First-principles data

* 4H-SiC (P63mc), Be on Si's site next to P on Si's site, 4H polytype, charge -1, on the Si site with 4 C at 1.88 to 1.89 Å and the Si site with 4 C at 1.89 to 1.90 Å: r²SCAN (remark: such values missed their lab check) initial-state C 1s binding-energy shift from the perfect crystal (one atom 1.1 Å from the defect's centre) -0.48 eV, initial-state C 1s binding-energy shift from the perfect crystal (one atom 2.1 Å from the defect's centre) -1.37 eV, initial-state C 1s binding-energy shift from the perfect crystal (mean over 2 atoms 2.4 Å from the defect's centre) 0.41 eV, initial-state Si 2p binding-energy shift from the perfect crystal (mean over 2 atoms 2.6 Å from the defect's centre, the lower in value of 2 sorts there) -0.51 eV, initial-state Si 2p binding-energy shift from the perfect crystal (mean over 2 atoms 2.6 Å from the defect's centre, the higher in value of 2 sorts there) -0.39 eV, initial-state C 1s binding-energy shift from the perfect crystal (mean over 2 atoms 3.0 Å from the defect's centre) -1.38 eV
* cubic diamond (C), substitutional Mn, net charge -1 e: r²SCAN (remark: such values missed their lab check; one k-point can split like atoms by about 0.3 eV) initial-state C 1s binding-energy shift from the perfect crystal (mean over 4 atoms 1.7 Å from the defect's centre) -2.69 eV, initial-state C 1s binding-energy shift from the perfect crystal (mean over 12 atoms 2.6 Å from the defect's centre) -0.93 eV